Q: What does PET-MAD-S 1.6 (machine-learned potential) give for wurtzite gallium monophosphide (ε_biax = +1.5% in the (11-20) plane)?
A: The ΔE vs. the undeformed cell is 4.948 meV atom⁻¹ and the mean in-plane stress (negative in compression) is 2.558 GPa.

Task: estimate the LAK result for tetragonal AgCsO (space group I4/mmm) (initial structure: I-4m2) (remark: doubtful: it includes the strain energy of another functional's geometry).
Answer: relative energy vs. the I4/mmm polymorph 0.01 meV atom⁻¹

Task: estimate the PBEsol result for rhombohedral MgBe3S3Se (space group R3m).
Answer: harmonic average of the effective mass of holes over crystal directions 0.538 m_e, Voigt–Reuss–Hill shear modulus 37.18 GPa, Hill Young's modulus EH 96.23 GPa, elastic tensor component C11 139.6 GPa and elastic tensor component C12 45.29 GPa

Task: estimate the PBEsol result for tetragonal Al2GaInN4 (space group P-42m).
Answer: harmonic average of the effective mass of holes over crystal directions 0.482 m_e